Formula & System & Theory & Difference in zero-point energy between the transition state and the adsorbed state [eV] & Zero-point vibrational contribution to the energy of the activated complex, relative to the separated reactants [eV] & Zero-point vibrational contribution to ΔE_ads in the pre-reaction state [eV] & Zero-point energy correction to the reaction energy from the separated reactants to the separated products [eV] \\
\hline
silanol-terminated SiO2(101) in the α-cristobalite structure, αOH = 4.9 OH/nm² (single silanols only) & reaction O-Cu(acac)* + HCOOH → O-Cu(O2CH)* + Hacac (co-reactant's ligand exchange; following O-H* + Cu(acac)2 → O-Cu(acac)* + Hacac; the grafted Cu is bonded to one O of the surface), 1.63 nm² surface cell & r²SCAN+rVV10 & -0.11 & -0.11 & 0.00 & -0.01 \\